With r²SCAN + SOC, we obtain for Cs₂CaMgAs₂ (P4̄m2, No. 115) an E_g (r2SCAN+SOC) of 1.66 eV. Calculations on GaAmTeO6 (P-31c) with r2SCAN yield a distance between the nearest tellurium and oxygen atoms of 1.93 Å, a distance between the nearest gallium and oxygen atoms of 1.98 Å and a distance between the nearest americium and oxygen atoms of 2.39 Å. Calculations on Li₅Co₂MnO₈ (P1, No. 1) with HSE06 yield a theoretical E_g^dir of 2.77 eV. Calculations on KNaBeCl4 (P21/m) with r²SCAN+rVV10 yield an energy separation ΔE to the next valence band of 0.13 eV. With r2SCAN, we obtain for V₃WIr₄ (Pmmm, No. 47) an average volume per atom of 14.0 Å³ per atom. Calculations on InTa₃O₉ (P2₁/m, No. 11) with r2SCAN yield a density-of-states mass of conduction electrons of 1.1 m_0, a N_C (300 K) of 2.8e+19 per cm³, a ΔE to next CB of 0.42 eV, a hole mass of 2.5 m_0, a density of states effective mass of holes of 3.9 m_0 and an effective DOS N_v (T = 300 K) of 1.9e+20 per cm³. With r2SCAN, we obtain for Ca4Hg3Sb (I4/mmm) an absorptive part of the interband relative permittivity at 3 eV of 7.1 and an absorptive part of the interband relative permittivity at 5 eV of 4.6. Calculations on Nb₄AlSb₂ (I4/mcm, No. 140) with r2SCAN yield an elastic constant C11 of 205 GPa, an elastic constant C12 of 77.2 GPa, an elastic constant C13 of 72.9 GPa, an elastic constant C33 of 295 GPa, an elastic constant C44 of 77.8 GPa and an elastic constant C66 of 83.1 GPa.